{"formula": "Mg3SnSi2O8", "sg": "C2/m", "case": "-1% biaxial strain in the (100) plane", "xc": "PBEsol", "electron effective mass m* [m_e]": 2.19}